First-principles data

Mn1 Rh2 Sc1 (P4/mmm, tetragonal) by r2SCAN => shear modulus 75 GPa, Young's modulus 194 GPa
In1 Sb3 Te6 (P21/m, monoclinic) by r2SCAN+rVV10 => shear modulus 8 GPa, Young's modulus 21 GPa
K1 N5 Ti4 (R-3m, rhombohedral) by r2SCAN => shear modulus 125 GPa, Young's modulus 309 GPa
H3 Ru1 Sc1 (Pm-3m, cubic) by r2SCAN+rVV10 => shear modulus 39.1 GPa, Young's modulus 108 GPa
La2MgMoO6 (P-1) by r2SCAN => shear modulus 59 GPa, Young's modulus 157 GPa
Cr8 Mg1 O48 Sc7 Te8 (P-1, triclinic) by r2SCAN+U => shear modulus 91 GPa, Young's modulus 231 GPa
rock-salt EuTe by r2SCAN+rVV10 => shear modulus 27 GPa, Young's modulus 65 GPa
Al3 Ge2 Pt1 Y3 (P-62m, hexagonal) by r2SCAN => shear modulus 57 GPa, Young's modulus 144 GPa
Zr2In3 (P4/m) by r2SCAN+rVV10 => shear modulus 57 GPa, Young's modulus 143 GPa
LaRh4Ge6 (I-42m) by r2SCAN => shear modulus 62 GPa, Young's modulus 163 GPa
Ga2 S5 (C2/m, monoclinic) by r2SCAN+rVV10 => shear modulus 17 GPa, Young's modulus 41 GPa
Sr3WO6 (R-3) by r2SCAN => shear modulus 39 GPa, Young's modulus 103 GPa
Sr2CuFeO3S (P4/nmm) by r2SCAN => shear modulus 55 GPa, Young's modulus 141 GPa
As1 Nb1 Ni1 (Pnma, orthorhombic) by r2SCAN+rVV10 => shear modulus 82 GPa, Young's modulus 217 GPa
Ag3 Pt2 (R-3m, rhombohedral) by r2SCAN => shear modulus 53 GPa, Young's modulus 144 GPa
ordered Hf0.5Ti0.5N (R-3m, rhombohedral) by r2SCAN => shear modulus 179 GPa, Young's modulus 441 GPa